First-principles data

formula & symmetry & case & method & remark & result \\
\hline
Rb2H2Te & C2/c, monoclinic & +1.6% equibiaxial strain in (100) & r2SCAN & doubtful: two programs disagree under PBEsol & shortest distance from Rb to its first shell of neighbours 3.456 Å \\
IrCdRbBr4Cl2 & C2, monoclinic & - & r2SCAN & - & shortest distance from Rb to its first shell of neighbours 3.231 Å; longest distance from Rb to its first shell of neighbours 3.499 Å \\
Pt2RbKCs2C4 & Cm, monoclinic & - & HSE06 & - & shortest distance from Rb to its first shell of neighbours 3.277 Å; longest distance from Rb to its first shell of neighbours 3.969 Å \\